DFT results

IrSi (iridium monosilicide) in Pnma, migration of the iodine interstitial, at rest I takes a site of Si and pushes that atom out, at the highest saddle for diffusion within the (100) plane, I next to 2 Ir and 5 Si, host Ir/Si displaced off the lattice sites by DFT (r2SCAN) → d_min(I-Ir) 2.42 angstrom, d_min(I-Si) 2.49 angstrom, distance from I to the nearest ideal Si lattice site (vacant) 1.14 angstrom, separation between the iodine atom and the closest vacant iridium lattice site 1.3 angstrom